{"formula": "an antiparallel bilayer of PtS2 in AbC CbA stacking", "case": "at -2% biaxial strain, sites lettered from the bottom, anions in capitals", "xc": "HSE06-D3(BJ) on r²SCAN+rVV10 geometries", "remark": "not checked against measurements; sensitive to the layer spacing, which this method didn't relax", "energy relative to AbC AcB stacking [meV per unit cell]": 152.67}
{"formula": "180°-twisted HfS2 bilayer shifted halfway from AbC AcB to AbC BaC stacking", "case": "biaxially strained by -4%, stacking written from the bottom layer up, anion sites capitalized", "xc": "rev-vdW-DF2", "remark": "not checked against measurements; sensitive to the choice of valence shells", "energy relative to AbC AcB stacking [meV per unit cell]": 10.91, "interlayer spacing between the facing atomic planes [Å]": 3.067}
{"formula": "antiparallel bilayer of HfSe2 with its upper layer shifted 1/6 of the cell's long diagonal from AbC CbA stacking", "case": "sites lettered from the bottom, anions in capitals, AbC AcB is at 1/3", "xc": "r²SCAN+rVV10", "remark": "not checked against measurements", "energy relative to AbC AcB stacking [meV per unit cell]": 41.11, "interlayer spacing between the facing atomic planes [Å]": 3.500, "electrostatic potential step (vacuum above minus below) [mV]": 13.1}
{"formula": "antiparallel bilayer of SnSe2 on HfSe2 midway between AbC AcB and AbC BaC stacking", "case": "stacking written from the bottom layer up, anion sites capitalized, lattice mismatch fully accommodated by strain", "xc": "r²SCAN+rVV10", "remark": "not checked against measurements", "energy relative to AbC AcB stacking [meV per unit cell]": 18.59, "interlayer spacing between the facing atomic planes [Å]": 3.284, "electrostatic potential step (vacuum above minus below) [mV]": 1.5}
{"formula": "an antiparallel bilayer of HfS2 on ZrS2 with its upper layer shifted 5/6 of the cell's long diagonal from AbC CbA stacking", "case": "sites lettered from the bottom, anions in capitals, strained to a common lattice, AbC AcB is at 1/3", "xc": "r²SCAN+rVV10", "remark": "not checked against measurements", "energy relative to AbC AcB stacking [meV per unit cell]": 38.15, "interlayer spacing between the facing atomic planes [Å]": 3.356, "electrostatic potential step (vacuum above minus below) [mV]": 17.0}
{"formula": "antiparallel bilayer of PtSe2 on ZrS2 in AbC CbA stacking", "case": "stacking written from the bottom layer up, anion sites capitalized, lattice mismatch fully accommodated by strain", "xc": "LDA", "remark": "not checked against measurements", "energy relative to AbC AcB stacking [meV per unit cell]": 70.49, "interlayer spacing between the facing atomic planes [Å]": 3.436, "electrostatic potential step (vacuum above minus below) [mV]": 330.7}
{"formula": "antiparallel-stacked bilayer PtSe2 (AbC CbA)", "case": "biaxially strained by +4%, stacking written from the bottom layer up, anion sites capitalized", "xc": "LDA", "remark": "not checked against measurements", "energy relative to AbC AcB stacking [meV per unit cell]": 181.53, "interlayer spacing between the facing atomic planes [Å]": 3.640}